Computed values

Calculations on cubic perovskite CaSnO3 [Pm-3m] with rSCAN yield a softest optical mode frequency at q = 0 (negative if unstable) of -134.7 1/cm.
Calculations on NiCoFe [P2/m, #10] (uniaxial [001] strain of -0.8%) with DFT (PBE) yield a cell parameter a of 4.366 Å, a b-axis length of 2.509 Å, a unit cell dimension c of 6.092 Å, a volumetric mass density of 8.632 g/cm3, a mean NN distance of 2.478 Å and a shortest Fe–X distance (X in the first shell) of 2.469 Å.
With optB88-vdW, we obtain for cubic perovskite TiLaO$_{3}$ (+2.4% equibiaxial strain in (001), other strain components zero) a DOS near E$_{F}$ (about ±0.2 eV) of 0.469 states/eV per atom, an energy difference ΔE with respect to the unstrained lattice of 17.30 meV atom⁻¹ and a mean in-plane stress (negative in compression) of 9.262 GPa.
Calculations on InSc$_{2}$YN$_{4}$ [P4/mmm, #123] with DFT (PBE) yield a computed band gap of 0.34 eV.
Calculations on HfNiSi4 [P2/c] (at 3 GPa) with DFT (PBEsol) yield a DOS near E$_{F}$ (about ±0.4 eV) of 0.314 states/eV per atom.
Calculations on a sheet of ZrSe2 (on the lattice of SnSe2) with DFT (PBEsol) yield a VBM depth below vacuum of 5.68 eV.
Calculations on Sr$_{2}$NaAsI$_{2}$ [P-6m2, #187] with GW (G0W0 from LDA) yield a computed band gap of 1.41 eV.
With SCAN, we obtain for IrRuO$_{4}$ [P2$_{1}$/c, #14] (remark: doubtful: it includes the strain energy of another functional's geometry) a formation energy from the elements of -1.02 eV per atom.